First-principles data

crystal  case  theory  remark  result
unsupported 5-cation-layer Hf0.5Zr0.5O2 (211) slab cleaved from the antipolar Pbca phase  hkl for a 10.0 × 5.2 × 5.1 Å cell, Hf/Zr planes alternating, 4 × (O → NH) per face per 90 Å²  r²SCAN+rVV10  not checked against measurements  surface energy per unit area (mean of both faces, relative to the crystal and free NH3 and H2O at 0 K) 2.31 J/m²; relative energy ΔE with the bulk m-phase (P21/c) and isolated NH3 and H2O at 0 K as reference states 671.1 meV per cation; E(parent bulk) − E(monoclinic P21/c bulk) 21.6 meV per cation; reaction energy ΔE per replacement of O with NH on the pristine film, consuming NH3 and releasing H2O (negative if favourable) 1.054 eV
slab model of the orthorhombic Pca21 HfO2 (010) surface (free-standing, 6 cation layers)  polarization axis c, -1.5% applied biaxial strain, adsorbate-free  r²SCAN on r²SCAN+rVV10 geometries  not checked against measurements; it may have no barrier to the lower form; only metastable  surface energy per unit area (mean of both faces, relative to the equally strained crystal) 2.13 J/m²; energy with respect to strain-free monoclinic bulk (P21/c) 656.8 meV per cation; vacuum-level difference ΔE_vac between the two sides (absolute value) 0.00 eV